Computed values

- hexagonal CaYPt4Sn2(11-20) surface (space group P-6m2, no. 187), 9.0 Å film: r2SCAN+SOC (remark: doubtful) density of states within about 0.2 eV of the Fermi energy 0.453 states/eV per atom
- trigonal ZrTi3C2S2 (space group P3m1, no. 156), neutral Va_S center (next to 6 Ti), 32-atom cell, from the pure elements: SCAN+rVV10 (remark: doubtful: it includes the strain energy of another functional's geometry) defect formation enthalpy ΔHf 4.18 eV
- YIrGa (space group Pnma): r2SCAN meta-GGA density of states within about 0.4 eV of the Fermi energy 0.557 states/eV per atom
- tetragonal Sc2Pd2Sn(100) surface (space group P4/mbm, no. 127), 15.0 Å film: MS1 calculated E_gap 0.00 eV
- LiMgCl2Br (space group P21/m), neutral Li vacancy, 30-atom cell: r2SCAN meta-GGA total spin moment ms of the cell 1 μ_B, highest spin moment of any atom 0.250 μ_B
- tetragonal LaPdZnGa2(100) surface (space group I-4m2, no. 119), 4.3 Å film: r2SCAN+SOC work function φ 3.95 eV
- Cu4Zn8Sn (space group C2/m), neutral Cu-on-Zn antisite (10-fold site), 26-atom cell, from the pure elements: MACE-MPA-0 (machine-learned potential) defect formation enthalpy ΔHf 0.02 eV
- hexagonal Mg4In3 (space group P6_3/m, no. 176), Pb_Mg center (next to 9 In and 3 Mg), 1 in 16: r2SCAN meta-GGA (remark: doubtful) substitution energy E_sub 0.46 eV
- orthorhombic NbMo5PtAg (space group Pmm2, no. 25): SOGGA11 density of states within about 0.4 eV of the Fermi energy 1.014 states/eV per atom
- tetragonal ScPt2Zn (space group I4/mmm, no. 139), neutral Va_Zn center, 32-atom cell: r2SCAN+rVV10 density of states within about 0.4 eV of the Fermi energy 0.297 states/eV per atom
- monoclinic Zr2Sn2S7Se (space group Pm, no. 6): PET-MAD-S 1.6+D3(BJ) (machine-learned potential) formation energy -1.19 eV atom⁻¹
- tetragonal RbK2OsO4(100) surface (space group I-4m2, no. 119), 9.5 Å film: r2SCAN meta-GGA highest spin moment of any atom 0.558 μ_B
- RbVBr3, (10-10) slab, about 13 Å thick, with Cs for the outermost Rb: BEEF-vdW highest spin moment of any atom 2.642 μ_B
- tetragonal Mo2VO6(001) surface (space group P4_2/mnm, no. 136), 8.3 Å film: HSE06 hybrid DFT (remark: doubtful: the cell's symmetry or starting geometry may have kept it from a lower structure) net magnetic moment μ 0.11 μB/atom
- monoclinic LuWN3 (space group C2/c, no. 15): optPBE-vdW me* 1.34 m0
- tetragonal In4Ga3N7 (space group I-4m2, no. 119): DFT (PBEsol) K0 155 GPa
- rhombohedral Ba3W2O9 (space group R-3c, no. 167), Ir_W center, 1 in 4: PBE0 (remark: doubtful: differences from other cells or methods may come from unequal k-meshes, smearings or other settings) highest spin moment of any atom 1.260 μ_B
- V2Fe3Al, (101) slab, about 11 Å thick ({310} on the underlying cubic axes), with Cu for the outermost Fe: DFT (PBEsol) mean nearest-neighbor separation 2.409 Å, height difference Δz between the highest and lowest atoms 10.17 Å, distance from a substituted site to the nearest host atom in the film 2.457 Å
- trigonal AlSiO3(10-10) surface (space group P-31m, no. 162), 8.2 Å film: r2SCAN+D4 E_vac − E_CBM 1.72 eV
- cubic CuGa5O8 (space group F-43m, no. 216), Cl_O center (next to 4 Ga), 1 in 16: r2SCAN meta-GGA density of states within about 0.4 eV of the Fermi energy 0.108 states/eV per atom, total spin moment ms of the cell 0.000 μ_B, highest spin moment of any atom 0.000 μ_B
- Ta2Co (space group I4/mcm), Al substituting for Co, 1 in 8: r2SCAN meta-GGA (remark: doubtful: the average over energy may be far from the value at the Fermi level itself, and can even change the other way) density of states within about 0.4 eV of the Fermi energy 0.904 states/eV per atom
- monoclinic CsGaS3 (space group P2_1/c, no. 14), neutral Ga_i center, 40-atom cell: r2SCAN meta-GGA total spin moment ms of the cell 1 μ_B, highest spin moment of any atom 0.204 μ_B
- Ga5N2PAs2 (space group Cm), neutral N vacancy (site 1 of 2), 30-atom cell, from the pure elements: DFT (PBEsol) defect formation enthalpy ΔHf 0.82 eV
- triclinic NbSe2Cl2 (space group P-1, no. 2): rVV10 calculated E_gap 0.82 eV
- cubic Sr2OsH6(110) surface (space group Fm-3m, no. 225), 5.3 Å film: BLYP calculated E_gap 1.68 eV
- tetragonal Ba2Pd3AuSn4 (space group P-4m2, no. 115), neutral Pd_i center, 30-atom cell: HISS density of states within about 0.4 eV of the Fermi energy 0.393 states/eV per atom
- Pt2B (space group P63/mmc), (10-11) surface, 4.9 Å film: DFT (PBEsol) work function φ 5.58 eV
- BaSrSi (space group Pnma): evGW@r2SCAN (remark: doubtful: the gap is so narrow that the bands may be crossed or inverted) calculated E_gap 0.14 eV
- BaSiF6 (space group Fm-3m), (110) surface, 12.1 Å film: HISS+SOC calculated E_gap 8.04 eV
- In2SeS (space group P63mc), sheet, 1 layer: HSE06+D3 me* 0.22 m0
- monoclinic Pd8AuZn2(001) surface (space group C2/m, no. 12), 5.9 Å film: HSE12 density of states within about 0.2 eV of the Fermi energy 0.354 states/eV per atom
- TaPtS2Se2 (space group P3m1), neutral Pt-on-Ta antisite, 24-atom cell, from the pure elements: HSE06 hybrid DFT (remark: doubtful: it includes the strain energy of another functional's geometry) defect formation enthalpy ΔHf 2.32 eV